DFT results

With r2SCAN+rVV10//rev-vdW-DF2, we obtain for the reaction HBr* → Br* + H* on Si-terminated NbSi$_2$(10$\bar{1}$2) precovered with 6.5 Br per nm² (cell cross-section 1.53 nm^2) (remark: not checked against measurements; the surface itself rearranges) a reaction energy at infinite separation of the adsorbed species of -0.74 eV.